DFT results

| compound | symmetry | method | result |
|---|---|---|---|
| Cs2TaBr2I4 | C2/m | GGA-PBEsol | a 10.91 Å; unit-cell parameter b 11.30 Å; lattice parameter c 7.851 Å; crystal density 5.316 g/cm^3; average nearest-neighbor distance 2.952 Å; conventional-cell β 134.0 degrees |
| TiCoGe2 (titanium cobalt germanide) | #129 | r²SCAN | a 3.704 Å; lattice parameter c 8.347 Å; crystal density 7.312 g/cm^3; average nearest-neighbor distance 2.497 Å; smallest interatomic separation 2.333 Å |